{"formula": "Rb2AgHg", "sg": "P21/m, monoclinic", "xc": "r2SCAN", "Ag 4d projected DOS at the Fermi level (states/eV per Ag atom)": 0.010, "Hg 5d projected DOS at the Fermi level (states/eV per Hg atom)": 0.004}
{"formula": "Rh3Pt", "sg": "Pm-3m, cubic", "xc": "r2SCAN", "Rh 4d projected DOS at the Fermi level (states/eV per Rh atom)": 1.54, "Pt 5d projected DOS at the Fermi level (states/eV per Pt atom)": 1.06}